Simulation summary

Q: What does RPBE//rev-vdW-DF2 give for HfCpNCl adsorbed on Hf/N-terminated HfN(100) (remark: the same calculation in rev-vdW-DF2 missed its lab check)?
A: The formation energy w.r.t. Hf(s) + CH4(g) + HCl(g) + NH3(g) + H2(g) is 3.14 eV.

Q: What does optB88-vdW//rev-vdW-DF2 give for surface-bound CH3CHCH3 on aluminum-terminated NiAl(100) (remark: the same calculation in rev-vdW-DF2 missed its lab check)?
A: The formation energy ΔE_f with respect to gaseous CH4 and H2 is 0.95 eV.

Task: estimate the r2SCAN+rVV10//rev-vdW-DF2 result for NH2NH* on Pt(111) (remark: the same calculation in rev-vdW-DF2 missed its lab check).
Answer: formation energy ΔE_f with respect to gaseous NH3 and H2 0.65 eV

Task: estimate the HSE result for V_N near the Si3N4/GaN(1-100) interface (in a-Si3N4, 2.5 Å from interface 2, site bonded to 3 Si, E_F at the GaN VBM, referenced to molecular N2) (remark: one site in one model; not converged with the cell's size; not checked against measurements).
Answer: E_form(q = +3) -2.90 eV

Task: estimate the HISS result for chlorine incorporated in place of oxygen in an amorphous oxide of In, Ga and Zn in the atomic ratio 5:1:3 (originally fourfold-coordinated O site, 1.99 Å to Zn, 2.08 Å to In, 2.12 Å to Zn, 2.19 Å to In, Fermi level at the bottom of the conduction band, ½Cl2 and ½O2 as references) (remark: a learned potential made the glass; not checked against measurements; one site in one model; may include the glass's own relaxation).
Answer: E_form, charge state +1 1.45 eV

Task: estimate the HISS result for H interstitial in an amorphous In-Y mixed oxide (In:Y = 5:1 by moles of metal) (mean over sites, Fermi level at the conduction band minimum, against ½H2) (remark: a learned potential made the glass; not checked against measurements).
Answer: E_form, charge state +1 -0.45 eV and q = -1 formation energy (hydride-only data for q = -1) 0.78 eV

Task: estimate the DD-PBE0 result for the F_O defect in a-Ga-Zn-O (Ga/Zn = 1/5) (average over sites, Fermi energy at the conduction band bottom, with respect to ½F2 and ½O2) (remark: a learned potential made the glass; not checked against measurements).
Answer: E_form, charge state +1 -0.17 eV

Q: What does rev-vdW-DF2 give for surface-bound CH3N(CH2)CH2CH2N(CH3)CH3 on aluminum-terminated Ni2Al3(10-11) (remark: this method missed its lab check)?
A: The ΔE_f (vs. CH4(g), NH3(g), H2(g)) is 4.01 eV.

Task: estimate the HISS result for interstitial O near the interface of orthorhombic Hf0.5Zr0.5O2(100) on amorphous Al2O3 (0.6 Å into the orthorhombic Hf0.5Zr0.5O2 from interface 1, bonded to 1 Al + 1 Hf + 1 O + 1 Zr at charge +2, bonded to 1 Al + 1 Hf + 1 Zr at charge -2, Fermi level at the VBM of orthorhombic Hf0.5Zr0.5O2, against O2 molecules) (remark: one site in one model; the defect moves or rebonds away from this site; not checked against measurements).
Answer: E_form(q = +2) -2.45 eV, E_form(q = -1) 4.55 eV and E_form(q = -2) 7.22 eV

Q: What does HISS give for indium on the hafnium site near the interface of a-HfO2 on a-InGa3Zn2O8 (site 0.4 Å deep on the a-HfO2 side of interface 1, coordinated by 6 O, E_F = E_VBM(a-InGa3Zn2O8), μ_In from tetragonal In and μ_Hf from hcp Hf) (remark: one site in one model; a hybrid's energy for a metal is a doubtful reference; not checked against measurements)?
A: The E_form(q = 0) is 7.93 eV and the E_form(q = -1) is 9.81 eV.

Task: estimate the HISS result for interstitial O near the interface of SiO2 on 4H-SiC(1-100) (5.5 Å into the 4H-SiC from interface 2, bonded to 1 C + 1 Si at charge 0, bonded to 4 Si at charge -2, Fermi level at the VBM of 4H-SiC, against O2 molecules) (remark: one site in one model; not checked against measurements).
Answer: E_form(q = 0) 1.05 eV and E_form(q = -1) 5.04 eV

Task: estimate the HISS result for an As vacancy near the interface of Al2O3 on As-terminated GaAs(001) (9.4 Å into the GaAs from interface 1, the upper As-terminated (001) face of GaAs against Al2O3, at a site bonded to 4 Ga, Fermi level at the VBM of GaAs, against grey As) (remark: one site in one model; the defect moves or rebonds away from this site; not converged with the cell's size; not checked against measurements).
Answer: E_form(q = -2) 6.62 eV and E_form(q = -3) 7.38 eV

Task: estimate the HISS result for V_Ga near the interface of Al2O3 with the As-terminated (001) face of In0.5Ga0.5As (8.4 Å into the In0.5Ga0.5As from interface 2, the lower As-terminated (001) face of In0.5Ga0.5As against Al2O3, at a site bonded to 4 As, Fermi level at the VBM of In0.5Ga0.5As, against α-Ga) (remark: one site in one model; a hybrid's energy for a metal is a doubtful reference; not checked against measurements).
Answer: E_form(q = -1) 4.70 eV, E_form(q = -2) 5.10 eV and E_form(q = -3) 5.82 eV

Task: estimate the rev-vdW-DF2 result for COH adsorbed on Al/Ru-terminated RuAl(110) (remark: this method missed its lab check).
Answer: ΔE_f (vs. CH4(g), H2O(g), H2(g)) 0.91 eV

Task: estimate the rev-vdW-DF2 result for Rh(CH2CHCHCH2)Cp adsorbed on Rh(111) precovered with 10.2 O per nm² (slab area 1.57 × 10⁻¹⁴ cm² per cell) (remark: this method missed its lab check on clean surfaces).
Answer: formation energy (against Rh(CH2CHCHCH2)Cp(g)) -1.59 eV and change in adsorbate binding energy from the clean surface (positive = weakened, negative = strengthened) 1.24 eV

Q: What does r²SCAN give for zinc on the aluminum site near the interface of a-Al2O3 on a-InGaZn4O7 (5.1 Å into the amorphous Al2O3 from interface 2, at a site bonded to 5 O, Fermi level at the VBM of amorphous InGaZn4O7, against hcp Zn and fcc Al) (remark: one site in one model; not checked against measurements)?
A: The E_form(q = 0) is 5.70 eV and the E_form(q = -1) is 6.05 eV.

Q: What does HISS give for oxygen interstitial near the heterointerface of an amorphous HfO2 film on amorphous Al2O3 (0.9 Å into the amorphous HfO2 from interface 1, bonded to 1 Hf + 1 O at charge +2, bonded to 2 Al + 1 Hf at charge -2, Fermi level at the VBM of amorphous HfO2, against O2 molecules) (remark: one site in one model; includes a wider rearrangement of the stack; not converged with the cell's size; not checked against measurements)?
A: The E_form(q = +1) is -1.15 eV and the E_form(q = 0) is 1.02 eV.

Q: What does rev-vdW-DF2 give for Al(N(CH3)2)2 adsorbed on Al/Rh-terminated RhAl(110) precovered with 11.9 Al per nm² (slab area 1.01 × 10⁻¹⁴ cm² per cell) (remark: this method missed its lab check on clean surfaces)?
A: The formation energy relative to Al(s), CH4(g), NH3(g) and H2(g) is 1.29 eV and the change in adsorbate binding energy from the clean surface (positive = weakened, negative = strengthened) is 0.40 eV.

Task: estimate the HSE result for an O vacancy near the interface of HfO2/SiO2 on Si(001) (model 2) (1.0 Å into the amorphous SiO2 from interface 3, the second interface of SiO2 with HfO2, at a site bonded to 2 Si, Fermi level at the VBM of Si, against O2 molecules) (remark: one site in one model; not converged with the cell's size; not checked against measurements).
Answer: E_form(q = +2) 5.97 eV

Task: estimate the HISS result for an O vacancy near the interface of amorphous ZrO2 on amorphous Al2O3 (0.1 Å into the amorphous Al2O3 from interface 1, at a site bonded to 2 Al + 1 Zr, Fermi level at the VBM of amorphous ZrO2, against O2 molecules) (remark: one site in one model; not checked against measurements).
Answer: E_form(q = +1) 2.78 eV, E_form(q = 0) 6.93 eV, E_form(q = -1) 12.21 eV and E_form(q = -2) 18.15 eV

Task: estimate the HISS result for interstitial H near the interface of GeO2 on Ge(001) (0.3 Å into the amorphous GeO2 from interface 2, bonded to 1 O at charge +1, bonded to 1 O at charge -1, Fermi level at the VBM of Ge, against H2 molecules) (remark: one site in one model; includes a wider rearrangement of the stack; the H stays a proton, with its electrons on the stack's own atoms; not checked against measurements).
Answer: E_form(q = -1) 1.74 eV

Q: What does HISS give for F on O's site in amorphous InGaZnO4 (cooled at 270 K/ps) (mean over sites, Fermi level at the conduction band minimum, against ½F2 and ½O2) (remark: a learned potential made the glass; not checked against measurements; some of its traps are shallow in r2SCAN, and may ionise in a larger cell)?
A: The E_form, charge state -1 is 0.25 eV.

Task: estimate the RPBE//rev-vdW-DF2 result for CH2CH2I on I/Mo(110) at an I precoverage of 5.3 atoms/nm² (slab area 1.12 × 10⁻¹⁴ cm² per cell) (remark: the same calculation in rev-vdW-DF2 missed its lab check on clean surfaces; the layer rearranges into a higher form than its reference, and a lower one may exist).
Answer: ΔE_f (vs. CH4(g), HI(g), H2(g)) 2.89 eV

Task: estimate the HISS result for an O vacancy near the interface of amorphous La2O3 on amorphous HfO2 (3.2 Å into the amorphous HfO2 from interface 1, at a site bonded to 4 Hf, Fermi level at the VBM of amorphous La2O3, against O2 molecules) (remark: one site in one model; the defect moves or rebonds away from this site; not converged with the cell's size; a lower structure may be missing; not checked against measurements).
Answer: E_form(q = +2) -2.55 eV